We ran r²SCAN + Kubo-Greenwood on PBEsol geometries on a random distribution of interstitial oxygen in orthorhombic Ni2Si in Pnma, #62 (3.1 per 100 lattice sites, atoms at rest, averaged over directions) (remark: not checked against measurements) and found that its residual resistivity is 74.3 μΩ cm and its residual resistivity per defect concentration is 24 μΩ cm per % of sites.